Crystal	Symmetry	System	Theory	Remark	Result
Zr₅Co₂Ga	#140	substitutional Pb impurity at the Ga site, substituted fraction x = 1/4	optB88-vdW	-	mean density of states in a window of roughly ±0.4 eV centred on E_F 1.221 states/eV per atom
TaMo₃Se₄Te₄	#1	neutral Te antisite on the Se site (site 2 of 4), supercell size: 24 atoms	r2SCAN+rVV10	-	mean density of states in a window of roughly ±0.4 eV centred on E_F 0.268 states/eV per atom
Y8C4Bi	C2/m	-	DFT (LDA)	-	mean density of states in a window of roughly ±0.4 eV centred on E_F 0.754 states/eV per atom
Fe₃Co₇Pd₂	#47	-	DFT (r2SCAN)	-	mean density of states in a window of roughly ±0.4 eV centred on E_F 0.725 states/eV per atom; near-E_F spin polarization -63.87 %; largest atomic spin magnetic moment 3.068 Bohr magnetons
Nb₆PtGe	#200	-	DFT-PBEsol	-	mean density of states in a window of roughly ±0.4 eV centred on E_F 1.189 states/eV per atom
Ta₃Bi₂S₆	#193	substitutional Mo impurity at the Bi site, substituted fraction x = 1/8	r2SCAN+rVV10	-	mean density of states in a window of roughly ±0.4 eV centred on E_F 0.366 states/eV per atom; near-E_F spin polarization 6.55 %; total spin magnetic moment of the cell 2.721 Bohr magnetons; largest atomic spin magnetic moment 2.924 Bohr magnetons
Ta₄NbWP₆	#44	-	DFT (r2SCAN)	-	mean density of states in a window of roughly ±0.4 eV centred on E_F 0.227 states/eV per atom
Sn3Ge6Si	Cm	Pb substituting for Sn (site 1 of 3), 1 in 9	HSE03	-	mean density of states in a window of roughly ±0.4 eV centred on E_F 0.026 states/eV per atom
SrPt₂Zn₃	#191	neutral O interstitial, supercell size: 36 atoms	BEEF-vdW	-	mean density of states in a window of roughly ±0.4 eV centred on E_F 0.332 states/eV per atom
LaB₈	#191	-	HSE12	-	mean density of states in a window of roughly ±0.4 eV centred on E_F 0.257 states/eV per atom
NbWS₄	#1	neutral H interstitial, supercell size: 36 atoms	HSE12s	-	mean density of states in a window of roughly ±0.4 eV centred on E_F 0.289 states/eV per atom
Zr₂Ti₃Al	#190	-	DFT (r2SCAN)	-	mean density of states in a window of roughly ±0.4 eV centred on E_F 1.128 states/eV per atom
WRh3	P63/mmc	As substituting for Rh, 1 in 18	DFT (r2SCAN)	-	mean density of states in a window of roughly ±0.4 eV centred on E_F 0.751 states/eV per atom
Pd7Au2	P-31m	neutral Pd-on-Au antisite, 27-atom cell	vdW-DF3-opt2	-	mean density of states in a window of roughly ±0.4 eV centred on E_F 1.536 states/eV per atom
GdPd₂Si	#62	-	hybrid DFT (HSE06)	-	mean density of states in a window of roughly ±0.4 eV centred on E_F 0.307 states/eV per atom; near-E_F spin polarization 9.80 %; largest atomic spin magnetic moment 7.102 Bohr magnetons
Pd₃CuSe₆	#146	substitutional Ni impurity at the Pd site (site 1 of 3), substituted fraction x = 1/12	DFT (LDA)	-	mean density of states in a window of roughly ±0.4 eV centred on E_F 0.462 states/eV per atom
Mn₂Au₉Ag	#123	neutral H interstitial, supercell size: 24 atoms	DFT-PBEsol	not the ground state	mean density of states in a window of roughly ±0.4 eV centred on E_F 0.454 states/eV per atom; near-E_F spin polarization -41.18 %; total spin magnetic moment of the cell 17.54 Bohr magnetons; largest atomic spin magnetic moment 4.166 Bohr magnetons
Ca₂N (dicalcium nitride)	#166	-	DFT (r2SCAN)	-	mean density of states in a window of roughly ±0.4 eV centred on E_F 0.270 states/eV per atom
SrCuGa₆	#123	-	DFT-PBEsol	-	mean density of states in a window of roughly ±0.4 eV centred on E_F 0.252 states/eV per atom
alpha-tin	#227	substitutional Ni atom, substituted fraction x = 1/32	DFT-PBEsol	-	mean density of states in a window of roughly ±0.4 eV centred on E_F 0.285 states/eV per atom
Y₃RhGa₃Si₂	#157	neutral Y interstitial, supercell size: 27 atoms	AM05	-	mean density of states in a window of roughly ±0.4 eV centred on E_F 0.400 states/eV per atom
Ti₃Ni₂Au₃	#189	-	DFT (r2SCAN)	doubtful: the average over energy may be far from the value at the Fermi level itself, and can even change the other way	mean density of states in a window of roughly ±0.4 eV centred on E_F 0.789 states/eV per atom
W₂TiVO₈	#10	-	DFT-PBEsol	not the ground state	mean density of states in a window of roughly ±0.4 eV centred on E_F 0.505 states/eV per atom; near-E_F spin polarization 5.36 %; largest atomic spin magnetic moment 1.275 Bohr magnetons
Sc₃Pd₄Ag	#166	neutral Sc vacancy (14-fold site), supercell size: 32 atoms	optB88-vdW	-	mean density of states in a window of roughly ±0.4 eV centred on E_F 0.580 states/eV per atom